Calculated properties

Calculations on Ni3Cu2Al5 (R-3m) with DFT (r2SCAN) yield a modulus of rigidity of 72 GPa and a Young's modulus (Y) of 187 GPa.
With hybrid DFT (HSE06), we obtain for TaHf2O2N3 (Cmcm, orthorhombic) a V/N of 13.5 Å³/atom.
Calculations on HfSiAs (Pnma, orthorhombic) with DFT (r2SCAN) yield a net magnetic moment μ of 0.00 μB/atom.
With r2SCAN+rVV10, we obtain for vacancy-ordered double perovskite TiK2Cl6 a D_calc of 2.48 g/cm^3, an energy relative to competing phases of -80 meV per atom and a cohesive energy E_c of 3.78 eV/atom. In experiments on TiK2Cl6 (Fm-3m), the density is 2.4 g/cm³ (298 K).
Calculations on W3VC4 (P63/mmc, hexagonal) with DFT (r2SCAN) (remark: the magnetic order is undecided) yield a net magnetic moment μ of 0.09 μB/atom.
Calculations on the point defect H_i in In2CdMgI6 (P21/m, monoclinic) with r2SCAN+rVV10, against HSE06's band edges yield a defect donor level below the conduction band edge of 1.09 eV, an acceptor ionisation energy (E_A − E_V) of 1.28 eV, a deepest defect transition level, from the nearer of the VBM and CBM of 1.09 eV and a H⁺ interstitial formation energy at the valence band edge of 0.59 eV.
Calculations on Pd2Mn3 (Pmmm, orthorhombic) with RPBE (remark: on (110)) yield a DFT-RPBE potential of zero charge (pzc) of -0.57 V and a RPBE electric double-layer capacitance of 22.8 μF/cm².
With HSE06 with spin-orbit coupling, we obtain for BiSn2Pt3Hf2Lu (Cmc21, orthorhombic) a computed band-gap energy of 0.00 eV.